First-principles data

According to r2SCAN+rVV10, AuI₂ in P1̄ has a shear modulus of 7 GPa and a Young's modulus of 19 GPa. According to r2SCAN+U, ZnVO(SeO3)2 in P21/c has a shear modulus of 25 GPa and a Young's modulus of 62 GPa. At the r²SCAN level, Ti4GeC3 in P63/mmc shows a shear modulus of 153 GPa and a Young's modulus of 366 GPa. At the r2SCAN+rVV10 level, K2BaCdP2 in Pmc21 shows a shear modulus of 18 GPa and a Young's modulus of 46 GPa. At the r²SCAN level, Ti₂NiSi₂ in C2/m shows a shear modulus of 80 GPa and a Young's modulus of 207 GPa. According to r2SCAN+rVV10, Tl₈S₃Cl₂ in C2/m has a shear modulus of 7 GPa and a Young's modulus of 18 GPa. At the r2SCAN+rVV10 level, Ba₄Sn₉Bi₃ in P6₃/mmc shows a shear modulus of 19 GPa and a Young's modulus of 48 GPa. According to GGA-PBEsol, Ti₂AlSi₃ in Amm2 has a shear modulus of 108 GPa and a Young's modulus of 255 GPa. According to r²SCAN, MoGeSi in I4mm has a shear modulus of 173 GPa and a Young's modulus of 401 GPa. At the r2SCAN+U level, Cd₃CoFe₈O₁₆ in P4̄m2 shows a shear modulus of 55 GPa and a Young's modulus of 150 GPa. At the r²SCAN level, Ni₄Ga₃Si in R3 shows a shear modulus of 81 GPa and a Young's modulus of 210 GPa. According to r2SCAN+rVV10, PbSc2Te4 in C2/m has a shear modulus of 21 GPa and a Young's modulus of 53 GPa.